Simulation summary

monoclinic ZrO2 (P2_1/c, no. 14), oxygen divacancy, most favourable atomic arrangement for each defect charge; HSE06 (remark: the supercell may bias an open shell's anisotropy; not checked against measurements); dE_f/dε_∥ ((001) biaxial strain, tension positive, charge state +1, EF = E_VBM): 48 meV/%; strain derivative of the defect formation energy under uniaxial tension along [100], charge state +1, Fermi level at the VBM: 35 meV/%
β-Si3N4 (P63/m), Ti on Si's site, in its lowest form at each charge; r²SCAN (remark: the supercell may bias an open shell's anisotropy; not checked against measurements); dE_f/dε_∥ ((001) biaxial strain, tension positive, charge state -2, EF = E_VBM): -223 meV/%; lowest slope of formation energy vs. tensile strain among defect orientations, uniaxial stress along [100], charge -2, Fermi level at the valence band maximum: -161 meV/%; max. dE_f/dε over orientations (uniaxial stress ∥ [100], tensile ε > 0, q = -2, EF = E_VBM): -2 meV/%
A-La2O3, substitutional Mn on the La site, most favourable atomic arrangement for each defect charge; DD-r2SCAN (remark: the supercell may bias an open shell's anisotropy; not checked against measurements); dE_f/dε_∥ ((001) biaxial strain, tension positive, charge state +2, EF = E_VBM): 204 meV/%; strain derivative of the defect formation energy under uniaxial tension along [100], charge state +2, Fermi level at the VBM: 39 meV/%
monoclinic HfO2 (P21/c), Ru on Hf's site, in its lowest form at each charge; DD-r2SCAN (remark: the supercell may bias an open shell's anisotropy; not checked against measurements); dE_f/dε for biaxial strain in the (001) plane, tension positive, q = 0: 107 meV/%; strain derivative of the defect formation energy under uniaxial tension along [100], charge state 0: 11 meV/%
HfZrO4 (Pc, no. 7), substitutional Cr on the Hf site, atomically ordered alloy, global-minimum geometry for each charge state q; DD-r2SCAN (remark: the supercell may bias an open shell's anisotropy; not checked against measurements); dE_f/dε_∥ ((001) biaxial strain, tension positive, charge state -2, EF = E_VBM): -11 meV/%; strain derivative of the defect formation energy under uniaxial tension along [100], charge state -2, Fermi level at the VBM: 26 meV/%
cassiterite (SnO2), substitutional Ru on the Sn site, most favourable atomic arrangement for each defect charge; HSE06 (remark: the supercell may bias an open shell's anisotropy; not checked against measurements); dE_f/dε_∥ ((001) biaxial strain, tension positive, charge state +1, EF = E_VBM): 77 meV/%; strain derivative of the defect formation energy under uniaxial tension along [100], charge state +1, Fermi level at the VBM: 16 meV/%
alpha-quartz SiO2, substitutional Al on the Si site, most favourable atomic arrangement for each defect charge; DD-r2SCAN (remark: the supercell may bias an open shell's anisotropy; not checked against measurements); dE_f/dε_∥ ((001) biaxial strain, tension positive, charge state +1, EF = E_VBM): -9 meV/%; lowest slope of formation energy vs. tensile strain among defect orientations, uniaxial stress along [100], charge +1, Fermi level at the valence band maximum: -12 meV/%; max. dE_f/dε over orientations (uniaxial stress ∥ [100], tensile ε > 0, q = +1, EF = E_VBM): 12 meV/%
theta-Al2O3 (C2/m, no. 12), missing O atom, most favourable atomic arrangement for each defect charge; HSE06 (remark: the supercell may bias an open shell's anisotropy; not checked against measurements); dE_f/dε_∥ ((001) biaxial strain, tension positive, charge state -1, EF = E_VBM): 22 meV/%; strain derivative of the defect formation energy under uniaxial tension along [100], charge state -1, Fermi level at the VBM: -18 meV/%
Si2N2O (Cmc2_1, no. 36), substitutional C on the N site, most favourable atomic arrangement for each defect charge; DD-r2SCAN (remark: the supercell may bias an open shell's anisotropy; not checked against measurements); dE_f/dε for biaxial strain in the (001) plane, tension positive, q = 0: -54 meV/%; strain derivative of the defect formation energy under uniaxial tension along [100], charge state 0: -7 meV/%
InGaZnO4 (P2/m), Cr on Ga's site, with its cations ordered, in its lowest form at each charge; HSE06 (remark: the supercell may bias an open shell's anisotropy; not checked against measurements); dE_f/dε for biaxial strain in the (001) plane, tension positive, q = 0: -40 meV/%; strain derivative of the defect formation energy under uniaxial tension along [100], charge state 0: 18 meV/%
rock-salt MgO, substitutional Ag on the Mg site, most favourable atomic arrangement for each defect charge; DD-r2SCAN (remark: the supercell may bias an open shell's anisotropy; not checked against measurements); dE_f/dε_∥ ((001) biaxial strain, tension positive, charge state +1, EF = E_VBM): -84 meV/%; strain derivative of the defect formation energy under uniaxial tension along [110], charge state +1, Fermi level at the VBM: -39 meV/%
β-Ga2O3 (C2/m), Li on Ga's site next to interstitial H, in its lowest form at each charge; r²SCAN (remark: the supercell may bias an open shell's anisotropy; not checked against measurements); dE_f/dε_∥ ((001) biaxial strain, tension positive, charge state +1, EF = E_VBM): -151 meV/%; strain derivative of the defect formation energy under uniaxial tension along [100], charge state +1, Fermi level at the VBM: -98 meV/%
cubic Y2O3 (Ia-3), N on O's site next to a vacancy of Y, in its lowest form at each charge; DD-r2SCAN (remark: the supercell may bias an open shell's anisotropy; not checked against measurements); lower bound over defect orientations of the formation energy change per unit tensile biaxial strain in the (001) plane, defect charge 0: -93 meV/%; biaxial strain coefficient of the defect formation energy ((001) plane, tensile positive), highest value over all orientations, charge state 0: 27 meV/%; minimum ∂E_form/∂ε over orientations, uniaxial tension along [110] with lateral relaxation, charge state 0: -66 meV/%; strain derivative of the defect formation energy for uniaxial stress along [110] (tensile strain positive), charge state 0, maximum over defect orientations: 88 meV/%
rhombohedral LaAlO3, missing O atom, most favourable atomic arrangement for each defect charge; DD-r2SCAN (remark: rough, as the host's stress is far from linear; the supercell may bias an open shell's anisotropy; not checked against measurements); dE_f/dε_∥ ((001) biaxial strain, tension positive, charge state +1, EF = E_VBM): 26 meV/%; lowest slope of formation energy vs. tensile strain among defect orientations, uniaxial stress along [100], charge +1, Fermi level at the valence band maximum: -25 meV/%; max. dE_f/dε over orientations (uniaxial stress ∥ [100], tensile ε > 0, q = +1, EF = E_VBM): 22 meV/%
c-In2O3, substitutional Cu on the In site, most favourable atomic arrangement for each defect charge; DD-r2SCAN (remark: the supercell may bias an open shell's anisotropy; not checked against measurements); dE_f/dε for biaxial strain in the (001) plane, tension positive, q = 0: 101 meV/%; minimum ∂E_form/∂ε over orientations, uniaxial tension along [110] with lateral relaxation, charge state 0: 26 meV/%; strain derivative of the defect formation energy for uniaxial stress along [110] (tensile strain positive), charge state 0, maximum over defect orientations: 44 meV/%
rutile GeO2 (P4_2/mnm, no. 136), missing Ge atom complexed with a H interstitial defect, most favourable atomic arrangement for each defect charge; HSEsol (remark: the supercell may bias an open shell's anisotropy; not checked against measurements); dE_f/dε_∥ ((001) biaxial strain, tension positive, charge state -2, EF = E_VBM): -203 meV/%; lowest slope of formation energy vs. tensile strain among defect orientations, uniaxial stress along [100], charge -2, Fermi level at the valence band maximum: -64 meV/%; max. dE_f/dε over orientations (uniaxial stress ∥ [100], tensile ε > 0, q = -2, EF = E_VBM): -41 meV/%
anatase (TiO2), substitutional Cr on the Ti site, most favourable atomic arrangement for each defect charge; r²SCAN (remark: the supercell may bias an open shell's anisotropy; not checked against measurements); dE_f/dε for biaxial strain in the (001) plane, tension positive, q = 0: 0 meV/%; minimum ∂E_form/∂ε over orientations, uniaxial tension along [100] with lateral relaxation, charge state 0: -34 meV/%; strain derivative of the defect formation energy for uniaxial stress along [100] (tensile strain positive), charge state 0, maximum over defect orientations: 34 meV/%
HfSiO4 (I41/amd), vacancy of O next to a vacancy of O, in its lowest form at each charge; DD-r2SCAN (remark: the supercell may bias an open shell's anisotropy; not checked against measurements); dE_f/dε_∥ ((001) biaxial strain, tension positive, charge state +1, EF = E_VBM): -10 meV/%; lowest slope of formation energy vs. tensile strain among defect orientations, uniaxial stress along [100], charge +1, Fermi level at the valence band maximum: -36 meV/%; max. dE_f/dε over orientations (uniaxial stress ∥ [100], tensile ε > 0, q = +1, EF = E_VBM): 27 meV/%